First-principles data

With rev-vdW-DF2, we obtain for CH$_3$CH$_2$CH$_2$CH$_2$(ads) on CoSi(100) with Co/Si termination a sum of net atomic Bader charges over the adsorbate of -0.58 e, an adsorption-induced work function shift Δφ for a surface area of 1.17 nm² per adsorbate of -0.55 eV and a highest harmonic vibrational frequency of the adsorbate of 3008 cm^-1.
Calculations on cyclo[CCCH(O)CHCH]* on Ru(10$\bar{1}$1) with rev-vdW-DF2 yield a sum of net atomic Bader charges over the adsorbate of -1.13 e, an adsorption-induced work function shift Δφ for a surface area of 0.93 nm² per adsorbate of -0.58 eV and a highest harmonic vibrational frequency of the adsorbate of 3104 cm^-1.
With r2SCAN+rVV10, we obtain for AlCl3 on β-Si3N4(0001) terminated by 6.0 Si-H plus 6.0 NH per nm² (coverage 0.67 per nm², intact) an adsorbate charge state from Bader charge analysis (net charge, electron gain negative) of 0.00 e and a VL shift upon adsorption of 1.15 eV.
With r2SCAN+rVV10, we obtain for HNMe2 adsorbed on hydroxylated bixbyite Y2O3(111), with 3.1 bridging OH per nm² (coverage 0.52 per nm², intact) an adsorbate charge state from Bader charge analysis (net charge, electron gain negative) of -0.02 e and a VL shift upon adsorption of -0.13 eV.